Relaxed structures from a DFT study of a Ga vacancy near the interface of pseudomorphic Al0.25Ga0.75N on GaN(0001)

They can include metastable forms and reference structures, such as a clean host or a free molecule. Learned potentials proposed many of the starting structures, and made any amorphous part.

A periodic cell (Al20Ga139N160, net moment 1 μB), relaxed in HSE06:
319
Lattice="12.7344 0 0 0 11.0283 0 0 0 25.7721" pbc="T T T"
N 3.182 1.826 0.674
N 6.368 1.837 0.719
N 9.55 1.835 0.671
N 12.731 1.837 0.719
N 1.581 4.596 0.719
N 4.784 4.596 0.718
N 7.958 4.591 0.716
N 11.142 4.591 0.716
N 6.368 7.35 0.671
N 12.731 7.35 0.671
N 3.182 7.352 0.72
N 9.55 7.351 0.714
N 1.591 10.102 0.714
N 4.774 10.103 0.714
N 7.961 10.105 0.716
N 11.138 10.105 0.716
Ga 1.591 0.915 1.34
Ga 4.773 0.915 1.34
Ga 7.964 0.918 1.34
Ga 11.135 0.918 1.34
Ga 3.182 3.666 1.33
Ga 9.549 3.666 1.341
Ga 1.584 6.439 1.344
Ga 4.781 6.439 1.344
Ga 7.954 6.434 1.34
Ga 11.145 6.434 1.34
Ga 6.367 9.183 1.339
Ga 12.732 9.183 1.339
Ga 6.371 3.671 1.355
Ga 12.728 3.671 1.355
Ga 3.182 9.191 1.353
Ga 9.55 9.187 1.352
N 1.591 0.918 3.297
N 4.773 0.918 3.297
N 7.96 0.918 3.297
N 11.139 0.918 3.297
N 3.182 3.673 3.289
N 6.367 3.674 3.305
N 9.549 3.672 3.297
N 12.732 3.674 3.305
N 1.588 6.433 3.298
N 4.776 6.433 3.298
N 7.956 6.432 3.296
N 11.143 6.432 3.296
N 3.182 9.189 3.304
N 6.366 9.186 3.296
N 9.549 9.188 3.304
N 12.732 9.186 3.296
Ga 3.182 1.837 3.933
Ga 6.367 1.835 3.934
Ga 9.55 1.836 3.938
Ga 12.733 1.835 3.934
Ga 1.592 4.593 3.932
Ga 4.773 4.593 3.932
Ga 7.959 4.594 3.935
Ga 11.14 4.594 3.935
Ga 9.55 7.35 3.934
Ga 3.182 7.351 3.935
Ga 6.367 7.351 3.938
Ga 12.732 7.351 3.938
Ga 1.589 10.108 3.934
Ga 4.775 10.108 3.934
Ga 7.957 10.108 3.934
Ga 11.142 10.108 3.934
N 3.182 1.838 5.888
N 6.366 1.837 5.889
N 9.55 1.837 5.891
N 12.733 1.837 5.889
N 1.591 4.594 5.887
N 4.774 4.594 5.887
N 7.958 4.595 5.889
N 11.141 4.595 5.889
N 3.182 7.351 5.889
N 6.366 7.351 5.891
N 9.55 7.351 5.889
N 12.733 7.351 5.891
N 1.59 10.108 5.889
N 4.775 10.108 5.889
N 7.958 10.108 5.889
N 11.142 10.108 5.889
Ga 1.591 0.918 6.525
Ga 4.774 0.918 6.525
Ga 7.957 0.918 6.526
Ga 11.142 0.918 6.526
Ga -0.001 3.675 6.525
Ga 3.182 3.676 6.525
Ga 6.366 3.675 6.525
Ga 9.55 3.676 6.526
Ga 1.591 6.432 6.525
Ga 4.774 6.432 6.525
Ga 7.958 6.432 6.526
Ga 11.141 6.432 6.526
Ga 3.182 9.19 6.526
Ga 6.366 9.19 6.526
Ga 9.55 9.19 6.526
Ga 12.733 9.19 6.526
N 1.59 0.919 8.479
N 4.774 0.919 8.479
N 7.957 0.919 8.48
N 11.141 0.919 8.48
N 3.182 3.677 8.479
N 6.366 3.676 8.482
N 9.549 3.676 8.48
N 12.733 3.676 8.482
N 1.591 6.433 8.479
N 4.774 6.433 8.479
N 7.958 6.433 8.48
N 11.141 6.433 8.48
N 3.182 9.19 8.482
N 6.366 9.191 8.48
N 9.549 9.19 8.482
N 12.733 9.191 8.48
Ga -0.001 1.837 9.117
Ga 3.182 1.838 9.114
Ga 6.366 1.837 9.117
Ga 9.55 1.838 9.115
Ga 1.592 4.596 9.117
Ga 4.773 4.596 9.117
Ga 7.959 4.596 9.117
Ga 11.14 4.596 9.117
Ga -0.001 7.353 9.115
Ga 3.182 7.351 9.117
Ga 6.366 7.353 9.115
Ga 9.55 7.351 9.118
Ga 1.589 10.11 9.117
Ga 4.775 10.11 9.117
Ga 7.957 10.11 9.117
Ga 11.142 10.11 9.117
N 3.183 1.84 11.066
N 6.366 1.837 11.072
N 9.55 1.839 11.067
N 12.733 1.837 11.072
N 1.593 4.598 11.072
N 4.772 4.598 11.072
N 7.96 4.598 11.073
N 11.139 4.598 11.073
N -0.001 7.354 11.068
N 3.182 7.351 11.073
N 6.366 7.354 11.068
N 9.55 7.351 11.073
N 1.588 10.112 11.072
N 4.777 10.112 11.072
N 7.956 10.112 11.073
N 11.143 10.112 11.073
Ga 1.593 0.921 11.71
Ga 4.772 0.921 11.71
Ga 7.96 0.921 11.711
Ga 11.139 0.921 11.711
Ga 3.182 3.675 11.71
Ga 6.366 3.677 11.699
Ga 9.55 3.675 11.711
Ga 12.733 3.677 11.7
Ga 1.588 6.436 11.711
Ga 4.776 6.436 11.711
Ga 7.956 6.436 11.711
Ga 11.143 6.436 11.711
Ga -0.001 9.19 11.711
Ga 3.182 9.193 11.699
Ga 6.366 9.19 11.711
Ga 9.55 9.191 11.701
N 6.366 3.678 13.646
N 12.733 3.678 13.646
N 3.182 9.194 13.645
N 9.549 9.192 13.648
N 1.621 0.939 13.668
N 4.744 0.938 13.668
N 7.988 0.938 13.67
N 11.111 0.938 13.67
N 3.182 3.644 13.67
N 9.549 3.643 13.67
N 1.56 6.453 13.671
N 4.805 6.454 13.671
N 7.928 6.453 13.67
N 11.171 6.453 13.67
N 6.366 9.158 13.67
N 12.733 9.158 13.67
Ga -0.001 1.84 14.286
Al 3.182 1.84 14.272
Ga 6.366 1.84 14.286
Al 9.55 1.839 14.274
Ga 1.589 4.596 14.286
Ga 4.776 4.596 14.286
Ga 7.957 4.596 14.286
Ga 11.142 4.596 14.286
Ga 3.182 7.359 14.285
Al 6.367 7.356 14.273
Ga 9.55 7.356 14.289
Al 12.732 7.356 14.273
Ga 1.592 10.112 14.289
Ga 4.772 10.112 14.289
Ga 7.959 10.11 14.289
Ga 11.14 10.11 14.289
N 3.183 1.841 16.164
N 9.55 1.839 16.168
N 6.367 1.873 16.238
N 12.732 1.873 16.238
N 1.559 4.581 16.243
N 4.805 4.581 16.243
N 7.929 4.581 16.241
N 11.17 4.581 16.241
N 3.183 7.396 16.239
N 6.368 7.357 16.167
N 9.55 7.389 16.245
N 12.731 7.357 16.167
N 1.621 10.096 16.243
N 4.744 10.096 16.243
N 7.988 10.094 16.245
N 11.111 10.093 16.245
Ga 7.964 0.925 16.848
Ga 11.135 0.925 16.848
Ga 3.182 3.666 16.841
Al 6.369 3.675 16.834
Ga 9.549 3.668 16.846
Al 12.73 3.675 16.834
Ga 1.584 6.446 16.838
Ga 4.781 6.446 16.838
Ga 7.95 6.439 16.847
Ga 11.149 6.439 16.848
Al 3.182 9.199 16.847
Ga 6.364 9.187 16.85
Al 9.549 9.192 16.844
Ga 1.599 0.929 16.853
Ga 4.765 0.929 16.853
Ga 0.001 9.187 16.85
N 6.37 3.673 18.724
N 12.728 3.673 18.724
N 3.182 9.201 18.739
N 9.549 9.188 18.737
N 1.621 0.948 18.8
N 4.744 0.948 18.8
N 7.991 0.938 18.805
N 11.108 0.938 18.805
N 3.182 3.646 18.803
N 9.549 3.637 18.804
N 1.56 6.462 18.793
N 4.804 6.462 18.793
N 7.924 6.451 18.806
N 11.175 6.451 18.807
N 0 9.157 18.806
N 6.364 9.157 18.806
Ga 0.002 1.844 19.409
Ga 6.363 1.844 19.409
Al 9.55 1.836 19.408
Ga 1.59 4.59 19.364
Ga 4.774 4.59 19.364
Ga 7.949 4.589 19.404
Ga 11.149 4.588 19.404
Al 0 7.356 19.405
Ga 3.183 7.371 19.399
Al 6.364 7.356 19.405
Ga 9.55 7.359 19.409
Ga 1.599 10.121 19.42
Ga 4.766 10.121 19.42
Ga 7.964 10.105 19.407
Ga 11.135 10.105 19.407
Al 3.182 1.847 19.465
N 3.182 1.77 21.29
N 9.55 1.831 21.3
N 1.335 4.708 21.285
N 5.029 4.708 21.286
N 6.376 7.359 21.299
N 12.723 7.358 21.299
N 6.376 1.865 21.37
N 12.723 1.864 21.37
N 7.939 4.573 21.367
N 11.16 4.572 21.367
N 3.182 7.404 21.366
N 9.55 7.384 21.369
N 1.609 10.084 21.376
N 4.756 10.084 21.376
N 7.996 10.086 21.367
N 11.103 10.085 21.367
Ga 7.966 0.912 21.971
Ga 11.133 0.912 21.971
Ga 1.634 0.956 21.964
Ga 4.731 0.957 21.963
Al 6.414 3.635 21.989
Al 12.686 3.635 21.99
Ga 9.55 3.655 21.971
Ga 7.952 6.433 21.97
Ga 11.147 6.433 21.971
Ga 1.589 6.493 21.988
Ga 4.776 6.493 21.988
Al 3.182 9.215 21.969
Ga 6.369 9.193 21.971
Al 9.549 9.184 21.972
Ga 12.73 9.193 21.971
N 1.616 0.927 23.936
N 4.749 0.927 23.936
N 7.993 0.935 23.932
N 11.106 0.935 23.932
N 9.549 3.63 23.931
N 6.374 3.667 23.872
N 12.725 3.667 23.873
N 7.924 6.447 23.93
N 11.175 6.447 23.93
N 1.555 6.463 23.934
N 4.81 6.463 23.934
N 6.372 9.147 23.932
N 12.726 9.147 23.932
N 3.182 9.188 23.869
N 9.549 9.185 23.868
N 3.182 3.643 24.179
Ga 0.001 1.829 24.538
Al 3.182 1.779 24.539
Ga 6.364 1.829 24.538
Al 9.55 1.831 24.543
Ga 1.542 4.616 24.535
Ga 4.823 4.617 24.535
Ga 7.962 4.59 24.537
Ga 11.137 4.59 24.537
Ga 3.182 7.364 24.544
Al 6.375 7.357 24.545
Ga 9.55 7.355 24.532
Al 12.724 7.357 24.545
Ga 1.589 10.1 24.529
Ga 4.775 10.1 24.529
Ga 7.965 10.104 24.534
Ga 11.134 10.104 24.534

A periodic cell (Al20Ga139N160, charge -1, net moment 2 μB), relaxed in HSE06:
319
Lattice="12.7344 0 0 0 11.0283 0 0 0 25.7721" pbc="T T T"
N 3.182 1.826 0.68
N 6.368 1.841 0.721
N 9.55 1.839 0.675
N 12.732 1.841 0.721
N 1.581 4.599 0.708
N 4.784 4.599 0.707
N 7.958 4.597 0.718
N 11.141 4.597 0.718
N 3.182 7.358 0.713
N 6.369 7.356 0.668
N 9.55 7.357 0.713
N 12.73 7.356 0.668
N 1.591 10.108 0.716
N 4.774 10.109 0.716
N 7.961 10.111 0.717
N 11.138 10.111 0.717
Ga 1.59 0.92 1.339
Ga 4.775 0.92 1.339
Ga 7.964 0.923 1.337
Ga 11.135 0.923 1.337
Ga 3.182 3.677 1.313
Ga 6.367 3.68 1.343
Ga 9.549 3.674 1.334
Ga 12.732 3.68 1.344
Ga 1.585 6.439 1.325
Ga 4.779 6.439 1.325
Ga 7.954 6.439 1.33
Ga 11.145 6.439 1.331
Ga 3.182 9.19 1.345
Ga 6.368 9.185 1.333
Ga 9.55 9.191 1.346
Ga 12.731 9.185 1.333
N 1.591 0.921 3.298
N 4.773 0.921 3.298
N 7.96 0.921 3.297
N 11.139 0.921 3.297
N 3.182 3.676 3.284
N 6.366 3.678 3.302
N 9.549 3.675 3.296
N 12.733 3.678 3.302
N 1.588 6.437 3.29
N 4.776 6.437 3.29
N 7.956 6.436 3.294
N 11.143 6.436 3.294
N 3.182 9.192 3.302
N 6.366 9.19 3.295
N 9.549 9.192 3.303
N 12.733 9.19 3.295
Ga 3.182 1.842 3.927
Ga 6.367 1.84 3.928
Ga 9.55 1.84 3.933
Ga 12.732 1.84 3.928
Ga 1.593 4.597 3.921
Ga 4.772 4.597 3.921
Ga 7.958 4.598 3.926
Ga 11.141 4.598 3.927
Ga -0.001 7.353 3.929
Ga 3.182 7.352 3.924
Ga 6.366 7.353 3.929
Ga 9.55 7.352 3.927
Ga 1.59 10.11 3.928
Ga 4.775 10.11 3.928
Ga 7.957 10.111 3.929
Ga 11.142 10.111 3.929
N 3.182 1.84 5.886
N 6.366 1.839 5.887
N 9.55 1.839 5.89
N 12.733 1.839 5.887
N 1.591 4.597 5.883
N 4.773 4.597 5.883
N 7.958 4.597 5.886
N 11.141 4.597 5.886
N -0.001 7.354 5.887
N 3.182 7.353 5.884
N 6.366 7.354 5.887
N 9.55 7.353 5.886
N 1.59 10.111 5.887
N 4.775 10.111 5.887
N 7.957 10.111 5.887
N 11.142 10.111 5.887
Ga 1.591 0.92 6.52
Ga 4.774 0.92 6.52
Ga 7.957 0.92 6.522
Ga 11.142 0.92 6.522
Ga -0.001 3.678 6.52
Ga 3.182 3.678 6.519
Ga 6.365 3.678 6.52
Ga 9.55 3.678 6.521
Ga 1.591 6.434 6.519
Ga 4.774 6.434 6.519
Ga 7.958 6.434 6.521
Ga 11.141 6.434 6.521
Ga -0.001 9.191 6.522
Ga 3.182 9.191 6.521
Ga 6.366 9.191 6.522
Ga 9.55 9.191 6.522
N 1.59 0.92 8.476
N 4.774 0.92 8.476
N 7.957 0.92 8.478
N 11.142 0.92 8.478
N 3.182 3.678 8.475
N 6.366 3.677 8.478
N 9.549 3.678 8.477
N 12.733 3.677 8.478
N 1.591 6.434 8.475
N 4.774 6.434 8.475
N 7.958 6.434 8.477
N 11.141 6.434 8.477
N 3.182 9.191 8.479
N 6.366 9.191 8.477
N 9.549 9.191 8.48
N 12.733 9.191 8.477
Ga -0.001 1.838 9.115
Ga 3.182 1.839 9.112
Ga 6.366 1.838 9.115
Ga 9.55 1.839 9.113
Ga 1.592 4.597 9.114
Ga 4.773 4.597 9.114
Ga 7.959 4.597 9.115
Ga 11.14 4.597 9.115
Ga -0.001 7.353 9.113
Ga 3.182 7.352 9.114
Ga 6.366 7.353 9.113
Ga 9.55 7.352 9.116
Ga 1.589 10.111 9.115
Ga 4.775 10.111 9.115
Ga 7.957 10.111 9.116
Ga 11.142 10.111 9.116
N -0.001 1.836 11.07
N 3.182 1.839 11.064
N 6.366 1.836 11.07
N 9.55 1.839 11.065
N 1.593 4.598 11.068
N 4.772 4.598 11.068
N 7.96 4.598 11.07
N 11.139 4.598 11.07
N 3.182 7.35 11.069
N 6.366 7.353 11.064
N 9.55 7.35 11.071
N 12.733 7.353 11.064
N 1.588 10.112 11.07
N 4.777 10.112 11.07
N 7.956 10.111 11.071
N 11.143 10.111 11.071
Ga 1.593 0.921 11.713
Ga 4.772 0.921 11.713
Ga 7.96 0.921 11.713
Ga 11.139 0.921 11.713
Ga -0.001 3.678 11.7
Ga 3.182 3.675 11.712
Ga 6.366 3.678 11.7
Ga 9.55 3.675 11.713
Ga 1.589 6.435 11.713
Ga 4.776 6.435 11.713
Ga 7.956 6.435 11.714
Ga 11.143 6.435 11.714
Ga 3.182 9.191 11.7
Ga 6.366 9.188 11.713
Ga 9.549 9.191 11.703
Ga 12.733 9.188 11.713
N 6.366 3.678 13.643
N 12.733 3.678 13.643
N 3.182 9.19 13.643
N 9.549 9.19 13.647
N 1.621 0.937 13.669
N 4.744 0.937 13.669
N 7.989 0.936 13.668
N 11.11 0.936 13.668
N 3.182 3.642 13.666
N 9.549 3.642 13.669
N 1.56 6.452 13.667
N 4.804 6.452 13.667
N 7.928 6.451 13.669
N 11.171 6.452 13.669
N 6.366 9.155 13.669
N 12.732 9.155 13.669
Al 3.182 1.841 14.279
Ga 6.367 1.842 14.29
Al 9.55 1.839 14.278
Ga 12.732 1.842 14.29
Ga 1.589 4.595 14.293
Ga 4.775 4.595 14.293
Ga 7.956 4.595 14.294
Ga 11.143 4.595 14.294
Al -0.001 7.352 14.28
Ga 3.182 7.354 14.295
Al 6.365 7.352 14.28
Ga 9.55 7.353 14.296
Ga 1.593 10.108 14.291
Ga 4.772 10.108 14.291
Ga 7.959 10.108 14.294
Ga 11.14 10.108 14.294
N 3.183 1.841 16.168
N 9.55 1.839 16.168
N 6.368 1.874 16.238
N 12.731 1.874 16.238
N 1.56 4.579 16.238
N 4.804 4.579 16.238
N 7.927 4.578 16.243
N 11.172 4.578 16.243
N 3.182 7.389 16.241
N 6.367 7.352 16.169
N 9.55 7.386 16.247
N 12.733 7.352 16.169
N 1.621 10.09 16.241
N 4.744 10.09 16.241
N 7.988 10.092 16.245
N 11.111 10.091 16.245
Ga 1.594 0.924 16.845
Ga 4.77 0.924 16.845
Ga 7.965 0.925 16.855
Ga 11.134 0.925 16.855
Al 0.002 3.679 16.854
Ga 3.182 3.678 16.866
Al 6.362 3.679 16.854
Ga 9.549 3.67 16.859
Ga 1.585 6.435 16.865
Ga 4.78 6.435 16.865
Ga 7.948 6.436 16.86
Ga 11.151 6.436 16.86
Ga -0.001 9.179 16.857
Al 3.182 9.189 16.852
Ga 6.365 9.179 16.857
Al 9.549 9.189 16.852
N 6.367 3.672 18.73
N 12.732 3.672 18.73
N 3.182 9.198 18.74
N 9.549 9.188 18.741
N 1.616 0.939 18.793
N 4.748 0.939 18.793
N 7.992 0.936 18.807
N 11.107 0.936 18.807
N 3.182 3.645 18.807
N 9.549 3.639 18.807
N 1.562 6.456 18.802
N 4.803 6.456 18.802
N 7.923 6.45 18.811
N 11.176 6.45 18.811
N 6.366 9.154 18.808
N 12.733 9.154 18.808
Al 9.55 1.841 19.412
Al 3.182 1.856 19.361
Ga 6.367 1.856 19.412
Ga 12.732 1.856 19.412
Ga 7.941 4.585 19.425
Ga 11.158 4.585 19.425
Al 0.008 7.346 19.423
Al 6.357 7.347 19.423
Ga 3.182 7.356 19.42
Ga 9.55 7.354 19.42
Ga 1.597 10.11 19.415
Ga 4.768 10.111 19.415
Ga 7.964 10.105 19.416
Ga 11.135 10.104 19.416
Ga 1.593 4.586 19.491
Ga 4.772 4.586 19.492
N 3.182 1.604 21.228
N 9.55 1.838 21.302
N 6.375 7.379 21.307
N 12.724 7.377 21.307
N 6.383 1.877 21.372
N 12.716 1.877 21.372
N 1.427 4.634 21.355
N 4.938 4.635 21.355
N 7.955 4.572 21.378
N 11.145 4.571 21.378
N 3.183 7.403 21.373
N 9.55 7.391 21.375
N 1.615 10.096 21.375
N 4.749 10.097 21.375
N 7.996 10.098 21.374
N 11.103 10.098 21.374
Ga 1.551 0.93 21.99
Ga 4.814 0.931 21.991
Ga 7.972 0.928 21.972
Ga 11.127 0.927 21.972
Al 0.007 3.698 21.965
Al 6.357 3.699 21.965
Ga 9.55 3.669 21.976
Ga 1.593 6.396 21.952
Ga 4.772 6.397 21.952
Ga 7.941 6.432 21.962
Ga 11.158 6.432 21.962
Al 3.182 9.191 21.971
Ga 6.373 9.182 21.971
Al 9.549 9.189 21.972
Ga 12.726 9.181 21.971
N 1.615 0.937 23.94
N 4.75 0.937 23.94
N 7.994 0.94 23.936
N 11.105 0.94 23.936
N 9.55 3.633 23.942
N 6.383 3.673 23.876
N 12.716 3.673 23.876
N 1.553 6.471 23.932
N 4.812 6.471 23.932
N 7.924 6.454 23.932
N 11.175 6.454 23.932
N 3.182 9.198 23.872
N 6.371 9.158 23.935
N 9.549 9.193 23.871
N 12.728 9.158 23.935
N 3.182 3.637 24.175
Al 3.182 1.788 24.55
Al 9.55 1.84 24.543
Ga 6.373 1.851 24.535
Ga 12.726 1.851 24.535
Ga 1.549 4.619 24.494
Ga 4.816 4.619 24.494
Ga 7.96 4.595 24.528
Ga 11.139 4.595 24.528
Ga 3.182 7.356 24.519
Al 6.368 7.357 24.532
Ga 9.55 7.357 24.523
Al 12.731 7.357 24.532
Ga 1.59 10.1 24.53
Ga 4.774 10.1 24.53
Ga 7.964 10.111 24.53
Ga 11.135 10.11 24.53

A periodic cell (Al20Ga139N160, charge -2, net moment 1 μB), relaxed in HSE06:
319
Lattice="12.7344 0 0 0 11.0283 0 0 0 25.7721" pbc="T T T"
N 3.182 1.791 0.71
N 6.368 1.838 0.729
N 9.55 1.836 0.681
N 12.732 1.838 0.729
N 1.563 4.606 0.728
N 4.801 4.606 0.727
N 7.961 4.594 0.723
N 11.138 4.594 0.723
N 3.182 7.354 0.718
N 6.372 7.354 0.673
N 9.55 7.355 0.718
N 12.727 7.354 0.673
N 1.588 10.099 0.726
N 4.777 10.099 0.726
N 7.962 10.109 0.723
N 11.137 10.109 0.723
Ga 3.182 3.67 1.244
Ga 1.594 0.912 1.343
Ga 4.771 0.912 1.343
Ga 7.961 0.923 1.336
Ga 11.138 0.923 1.336
Ga 0.003 3.682 1.343
Ga 6.362 3.682 1.343
Ga 9.55 3.672 1.332
Ga 1.584 6.429 1.323
Ga 4.78 6.429 1.323
Ga 7.952 6.434 1.328
Ga 11.147 6.434 1.328
Ga 3.182 9.183 1.344
Ga 6.368 9.179 1.332
Ga 9.549 9.188 1.345
Ga 12.731 9.179 1.332
N 1.586 0.915 3.309
N 4.778 0.915 3.309
N 7.962 0.918 3.302
N 11.137 0.918 3.302
N 3.182 3.672 3.268
N 6.37 3.673 3.311
N 9.549 3.672 3.301
N 12.728 3.673 3.311
N 1.588 6.438 3.299
N 4.777 6.438 3.299
N 7.957 6.433 3.297
N 11.142 6.433 3.297
N 3.182 9.19 3.308
N 6.368 9.186 3.3
N 9.549 9.188 3.307
N 12.731 9.186 3.3
Ga 3.182 1.846 3.911
Ga 6.367 1.837 3.927
Ga 9.55 1.838 3.93
Ga 12.732 1.837 3.927
Ga 1.599 4.591 3.904
Ga 4.765 4.591 3.904
Ga 7.958 4.594 3.925
Ga 11.141 4.594 3.925
Ga 0 7.349 3.927
Ga 3.182 7.349 3.921
Ga 6.365 7.349 3.927
Ga 9.55 7.349 3.924
Ga 1.589 10.107 3.927
Ga 4.775 10.107 3.927
Ga 7.957 10.108 3.926
Ga 11.142 10.108 3.926
N 3.182 1.838 5.883
N 6.368 1.837 5.891
N 9.55 1.838 5.892
N 12.732 1.837 5.891
N 1.591 4.594 5.879
N 4.773 4.594 5.879
N 7.959 4.596 5.889
N 11.14 4.596 5.889
N 3.182 7.352 5.888
N 6.367 7.352 5.89
N 9.55 7.352 5.888
N 12.732 7.352 5.891
N 1.59 10.107 5.891
N 4.775 10.107 5.891
N 7.958 10.109 5.89
N 11.141 10.109 5.89
Ga 1.592 0.92 6.514
Ga 4.772 0.92 6.514
Ga 7.957 0.919 6.52
Ga 11.142 0.919 6.52
Ga 0.001 3.678 6.513
Ga 3.182 3.676 6.509
Ga 6.363 3.678 6.513
Ga 9.549 3.677 6.519
Ga 1.591 6.43 6.512
Ga 4.773 6.43 6.512
Ga 7.958 6.433 6.518
Ga 11.141 6.433 6.518
Ga 3.182 9.188 6.518
Ga 6.366 9.189 6.519
Ga 9.549 9.19 6.519
Ga 12.733 9.19 6.519
N 1.59 0.919 8.475
N 4.774 0.919 8.475
N 7.958 0.919 8.479
N 11.141 0.919 8.478
N 3.182 3.677 8.472
N 6.366 3.677 8.477
N 9.549 3.677 8.477
N 12.733 3.677 8.477
N 1.59 6.433 8.473
N 4.774 6.433 8.473
N 7.958 6.434 8.477
N 11.14 6.434 8.477
N 3.182 9.191 8.48
N 6.366 9.191 8.478
N 9.549 9.191 8.48
N 12.732 9.191 8.478
Ga -0.001 1.838 9.111
Ga 3.182 1.839 9.107
Ga 6.365 1.838 9.111
Ga 9.55 1.839 9.111
Ga 1.592 4.596 9.109
Ga 4.772 4.596 9.109
Ga 7.958 4.596 9.112
Ga 11.141 4.596 9.112
Ga -0.001 7.352 9.109
Ga 3.182 7.35 9.11
Ga 6.365 7.352 9.109
Ga 9.55 7.351 9.114
Ga 1.589 10.111 9.111
Ga 4.775 10.111 9.111
Ga 7.957 10.11 9.114
Ga 11.142 10.11 9.114
N 3.182 1.84 11.06
N 6.366 1.837 11.067
N 9.55 1.84 11.063
N 12.733 1.837 11.067
N 1.593 4.598 11.065
N 4.772 4.598 11.065
N 7.96 4.598 11.067
N 11.139 4.598 11.067
N 3.182 7.351 11.065
N 6.366 7.354 11.062
N 9.55 7.351 11.069
N 12.733 7.354 11.062
N 1.588 10.112 11.067
N 4.777 10.112 11.067
N 7.956 10.112 11.07
N 11.143 10.112 11.07
Ga 1.593 0.922 11.709
Ga 4.772 0.922 11.709
Ga 7.96 0.922 11.711
Ga 11.139 0.921 11.711
Ga -0.001 3.678 11.697
Ga 3.182 3.676 11.708
Ga 6.366 3.678 11.697
Ga 9.549 3.676 11.711
Ga 1.589 6.436 11.709
Ga 4.776 6.436 11.709
Ga 7.956 6.436 11.711
Ga 11.143 6.436 11.711
Ga 3.182 9.192 11.697
Ga 6.366 9.189 11.711
Ga 9.549 9.191 11.703
Ga 12.733 9.189 11.711
N 6.366 3.679 13.639
N 12.732 3.679 13.639
N 3.182 9.194 13.638
N 9.549 9.192 13.646
N 1.621 0.939 13.664
N 4.744 0.939 13.664
N 7.989 0.938 13.666
N 11.11 0.938 13.666
N 3.182 3.644 13.661
N 9.549 3.643 13.665
N 1.56 6.454 13.662
N 4.805 6.454 13.662
N 7.928 6.453 13.666
N 11.171 6.454 13.666
N 6.367 9.158 13.666
N 12.732 9.158 13.666
Al 3.182 1.843 14.276
Ga 6.367 1.843 14.289
Al 9.55 1.841 14.279
Ga 12.732 1.843 14.289
Ga 1.589 4.597 14.291
Ga 4.775 4.598 14.291
Ga 7.956 4.597 14.293
Ga 11.143 4.597 14.293
Ga 3.182 7.357 14.291
Al 6.366 7.354 14.278
Ga 9.55 7.355 14.298
Al 12.733 7.354 14.278
Ga 1.593 10.11 14.291
Ga 4.772 10.11 14.291
Ga 7.959 10.11 14.296
Ga 11.14 10.11 14.296
N 3.182 1.844 16.163
N 9.55 1.841 16.167
N 6.369 1.875 16.233
N 12.73 1.875 16.232
N 1.559 4.583 16.232
N 4.805 4.583 16.232
N 7.929 4.582 16.238
N 11.17 4.582 16.238
N 3.182 7.395 16.232
N 6.369 7.356 16.164
N 9.55 7.389 16.246
N 12.73 7.356 16.164
N 1.62 10.093 16.238
N 4.744 10.093 16.238
N 7.989 10.095 16.244
N 11.11 10.094 16.244
Ga 1.595 0.927 16.847
Ga 4.77 0.927 16.847
Ga 7.965 0.928 16.86
Ga 11.134 0.928 16.86
Al 0 3.68 16.851
Ga 3.182 3.681 16.865
Al 6.364 3.68 16.851
Ga 9.549 3.673 16.864
Ga 1.585 6.441 16.861
Ga 4.78 6.441 16.861
Ga 7.947 6.438 16.865
Ga 11.152 6.438 16.865
Ga 0 9.182 16.861
Al 3.182 9.193 16.855
Ga 6.365 9.182 16.861
Al 9.549 9.192 16.857
N 6.372 3.672 18.72
N 12.727 3.671 18.719
N 3.182 9.205 18.739
N 9.549 9.191 18.742
N 1.617 0.943 18.79
N 4.748 0.943 18.79
N 7.992 0.939 18.808
N 11.107 0.939 18.808
N 9.549 3.642 18.807
N 3.182 3.651 18.798
N 1.562 6.468 18.789
N 4.802 6.468 18.789
N 7.922 6.453 18.811
N 11.177 6.453 18.811
N 6.366 9.159 18.808
N 12.733 9.159 18.808
Al 9.55 1.845 19.419
Ga 0 1.861 19.419
Al 3.182 1.864 19.364
Ga 6.364 1.861 19.419
Ga 7.938 4.586 19.434
Ga 11.161 4.586 19.434
Al 0.01 7.35 19.43
Al 6.355 7.35 19.43
Ga 3.182 7.361 19.425
Ga 9.55 7.356 19.428
Ga 1.598 10.116 19.425
Ga 4.766 10.116 19.425
Ga 7.963 10.108 19.424
Ga 11.135 10.108 19.424
Ga 1.586 4.596 19.481
Ga 4.779 4.597 19.481
N 3.182 1.597 21.224
N 9.55 1.84 21.306
N 1.397 4.656 21.321
N 4.967 4.656 21.322
N 6.377 7.387 21.309
N 12.722 7.386 21.309
N 6.38 1.88 21.373
N 12.719 1.879 21.373
N 7.959 4.572 21.381
N 11.14 4.572 21.381
N 3.182 7.406 21.371
N 9.55 7.394 21.378
N 1.616 10.101 21.38
N 4.749 10.102 21.38
N 7.996 10.102 21.378
N 11.103 10.102 21.378
Ga 1.558 0.939 22.013
Ga 4.807 0.94 22.013
Ga 7.969 0.933 21.981
Ga 11.13 0.933 21.981
Al 0.015 3.706 21.971
Al 6.35 3.706 21.971
Ga 9.55 3.671 21.987
Ga 1.595 6.39 21.962
Ga 4.77 6.39 21.961
Ga 7.937 6.433 21.968
Ga 11.162 6.433 21.968
Al 3.182 9.191 21.98
Ga 6.37 9.184 21.981
Al 9.549 9.191 21.979
Ga 12.729 9.184 21.981
N 7.994 0.94 23.943
N 11.105 0.939 23.943
N 9.549 3.634 23.95
N 6.38 3.674 23.877
N 12.719 3.674 23.877
N 1.554 6.46 23.935
N 4.81 6.46 23.935
N 7.924 6.453 23.936
N 11.175 6.454 23.936
N 3.182 9.194 23.878
N 6.37 9.154 23.942
N 9.549 9.192 23.876
N 12.729 9.154 23.943
N 1.617 0.933 23.953
N 4.748 0.933 23.953
N 3.182 3.612 24.147
Al 9.55 1.841 24.547
Ga 0.001 1.857 24.538
Ga 6.364 1.857 24.538
Ga 1.626 4.569 24.476
Ga 4.739 4.569 24.475
Ga 7.947 4.591 24.53
Ga 11.152 4.591 24.53
Al 0.007 7.345 24.534
Ga 3.182 7.343 24.517
Al 6.358 7.345 24.534
Ga 9.55 7.353 24.525
Ga 1.595 10.105 24.536
Ga 4.77 10.105 24.536
Ga 7.961 10.109 24.533
Ga 11.138 10.109 24.533
Al 3.182 1.861 24.554
